Calculated properties

NdO$_{4}$Rb$_{5}$ in Pmmn
functional: r²SCAN+rVV10
a-axis hole effective mass: 3.0 m₀
effective mass of holes in the c direction: 4.2 m₀
effective mass of holes in the b direction: 4.2 m₀

Co$_{2}$Ga$_{9}$La$_{3}$ in Immm
functional: r2SCAN
La 5d orbital occupancy per atom: 2.3
barycentre of the filled part of the La 5d band referenced to the Fermi energy: -2.58 eV
La 4f orbital occupancy per atom: 0.2
barycentre of the filled part of the La 4f band referenced to the Fermi energy: -1.61 eV
Co 3d orbital occupancy per atom: 7.8
barycentre of the filled part of the Co 3d band referenced to the Fermi energy: -1.94 eV

monazite-type CaSO4 in P21/c
functional: r2SCAN
electron effective mass along the b axis: 0.51 m₀
electron mass 12° off the a-axis: 0.52 m₀
electron effective mass at 12° from the normal to the ab plane: 0.55 m₀

C$_{17}$H$_{16}$N$_{4}$ in Pc
functional: r²SCAN+rVV10
ΔH$_{f}$: 0.0 eV per atom

CdK$_{2}$Tl$_{3}$ in Cm
functional: r2SCAN
N(E$_{F}$) including spin-orbit coupling: 0.37 per eV per atom

GeI$_{3}$Tl in Pnma
functional: r²SCAN+rVV10
first-neighbor distance r(Ge–I): 2.84 Å
first-neighbor distance r(Tl–I): 3.57 Å

C$_{10}$H$_{12}$O$_{4}$ in P2$_{1}$
functional: r²SCAN+rVV10
hole mass 2° off the a-axis: 5.6 m₀
effective mass of holes at 2° to the ab-plane normal: 11 m₀
effective mass of holes in the b direction: 19 m₀

CoCuNiSe$_{4}$ in Imma
functional: r2SCAN
Drude plasma energy ħΩ_p: 2.39 eV
Fermi velocity v$_{F}$ (rms): 3.33 ×10⁵ m/s
ρλ: 29.6 ×10⁻¹⁶ Ω m²
lowest plasma frequency ω$_{p}$: 2.20 eV
highest plasma frequency ω$_{p}$ in any direction: 2.62 eV
ρλ product along the best axis: 24.8 ×10⁻¹⁶ Ω m²

Hg$_{3}$Li$_{5}$ in Cmmm
functional: r2SCAN
theoretical bandgap energy: 0.0 eV

Rh4ZnAl3 in I4/mmm
functional: r2SCAN
unscreened Drude plasma energy: 4.91 eV
minimum unscreened ħω_p over polarizations: 4.77 eV
lowest-energy plasmon: 19.65 eV
total solar absorptance of an opaque surface: 46 %
visible light transmittance of a 10 nm film: 27 %
spectral width of the hyperbolic regime: 0.00 eV

NaS$_{4}$TiV in Cm
functional: r2SCAN
Pugh ratio (K/G): 1.88
speed of longitudinal sound waves: 5.03 km s⁻¹
transverse speed of sound: 2.81 km s⁻¹
average elastic wave velocity v$_{m}$: 3.12 km s⁻¹
Θ$_{D}$: 341 K
theoretical minimum κ$_{L}$: 0.80 W m⁻¹ K⁻¹

Po$_{2}$ScTl in R-3m
functional: HSE06
theoretical bandgap energy: 0.4 eV

CeS$_{4}$Tl$_{4}$ in C2/m
functional: r²SCAN+rVV10
S 3p orbital occupancy per atom: 4.5
DOS-weighted average of E − E$_{VBM}$ over occupied S 3p states: -1.92 eV

FeH2P3O10 in P21/c
functional: HSE06
theoretical bandgap energy: 4.4 eV

Mg$_{2}$Sc$_{2}$Zn$_{15}$ in R-3m
functional: r2SCAN
average Bader volume of Sc: 13.3 Å^3
average Bader volume of Mg: 6.2 Å^3
average Bader volume of Zn: 17.0 Å^3

BaF$_{6}$Si in Fm-3m
functional: r2SCAN
ΔH$_{f}$: -3.8 eV per atom
measured: BaF6Si (R-3m): formation enthalpy -2894 kJ/mol (298 K)

Bi$_{2}$SbTe in R-3m
functional: r²SCAN+rVV10
real part of the dielectric function at 633 nm: -36
imaginary part of the dielectric function at 633 nm: 15

BiIn2SbTe4 in P2/m
functional: r²SCAN+rVV10
elastic shear modulus: 24.9 GPa
elastic modulus (E): 61.4 GPa
Poisson coefficient: 0.24
mass density: 6.93 g/cm3
B: 38.3 GPa
universal anisotropy index A^U: 3.4

CGa$_{4}$N$_{3}$Ti$_{8}$ in P-3m1
functional: r2SCAN
elastic shear modulus: 120 GPa
elastic modulus (E): 289 GPa
Poisson coefficient: 0.21
mass density: 5.69 g/cm3
B: 166 GPa
universal anisotropy index A^U: 0.05

Li2V2Se3S in P3m1
functional: r2SCAN
V 3d orbital occupancy per atom: 3.8
DOS-weighted average of E − E$_{VBM}$ over occupied V 3d states: -2.02 eV
Se 4p orbital occupancy per atom: 4.8
DOS-weighted average of E − E$_{VBM}$ over occupied Se 4p states: -3.48 eV
S 3p orbital occupancy per atom: 4.8
DOS-weighted average of E − E$_{VBM}$ over occupied S 3p states: -3.85 eV

AlCoCrRu in F-43m
functional: r2SCAN
energy separation to the next valence band of the same spin: 0.06 eV

BaCl$_{8}$SnZn$_{2}$ in P-3
functional: r²SCAN+rVV10
first-neighbor distance r(Zn–Cl): 2.25 Å
first-neighbor distance r(Sn–Cl): 2.81 Å
first-neighbor distance r(Ba–Cl): 3.48 Å

C$_{9}$H$_{16}$O$_{5}$S in P2$_{1}$
functional: r²SCAN+rVV10
energy above hull (E$_{hull}$): 184 meV atom⁻¹
E$_{coh}$ per atom: 4.40 eV per atom
mass density: 1.53 g/cm3

Ag$_{2}$Au$_{9}$La$_{3}$ in Immm
functional: r2SCAN
Drude plasma energy ħΩ_p: 3.69 eV
Fermi velocity v$_{F}$ (rms): 5.30 ×10⁵ m/s
ρλ: 20.4 ×10⁻¹⁶ Ω m²
lowest plasma frequency ω$_{p}$: 2.92 eV
highest plasma frequency ω$_{p}$ in any direction: 4.58 eV
ρλ product along the best axis: 14.0 ×10⁻¹⁶ Ω m²